Computed values

We ran r2SCAN meta-GGA on the F_C-v_C associate in 4H-carborundum (No. 186) (on the quasi-cubic site of C and the quasi-cubic site of C, net spin 1 μB at charge +2 and 0 μB at charge +1, in a metastable form at charge +1) (remark: such barriers missed their lab check, and real ones can be far lower) and found that its Marcus barrier for electron capture in charge state +2 is 0.73 eV, its classical hole capture barrier at charge +1 from the configuration coordinate diagram is 0.23 eV and its Marcus-theory energy barrier to hole capture, initial charge +1 is 0.13 eV.

We ran DD-r²SCAN on Pb on Ga's site in β-Ga2O3 (C2/m) (on the Ga site with 6 O neighbours at a mean 2.00 Å, net spin 0 μB at charge +1 and 1 μB at charge 0) (remark: one charge is never the lowest (negative U); the host also self-traps holes; from an extrapolated curve; such barriers missed their lab check, and real ones can be far lower) and found that its Marcus-theory energy barrier to hole capture, initial charge 0 is 1.54 eV.

We ran HISS on Fe_Ti in rutile titanium(IV) oxide (No. 136) (net spin 4 μB at charge +2 and 3 μB at charge +1) (remark: one charge is never the lowest (negative U); the spin is unsure; a lower electronic state was found; the carrier changes its orbital on the way; depends on the cell's size; the host also self-traps holes; such barriers missed their lab check, and real ones can be far lower) and found that its Marcus-theory energy barrier to hole capture, initial charge +1 is 0.02 eV.

When the In_Si-In_Si associate in elemental silicon (net spin 0 μB at charge 0 and 1 μB at charge -1) is calculated with HSE06 hybrid DFT (remark: such barriers missed their lab check, and real ones can be far lower), the Marcus barrier for electron capture in charge state 0 is 0.03 eV and the Marcus-theory energy barrier to hole capture, initial charge -1 is 0.52 eV.

When Hf_Al in aluminium nitride (net spin 0 μB at charge +1 and 1 μB at charge 0) is calculated with HISS (remark: the carrier changes its orbital on the way; such barriers missed their lab check, and real ones can be far lower), the Marcus barrier for electron capture in charge state +1 is 0.00 eV.

When a substitutional vanadium impurity at the aluminum site in corundum (aluminum(III) oxide) (net spin 1 μB at charge +1 and 2 μB at charge 0) is calculated with HSE06 hybrid DFT (remark: such barriers missed their lab check, and real ones can be far lower), the Marcus-theory energy barrier to hole capture, initial charge 0 is 0.42 eV.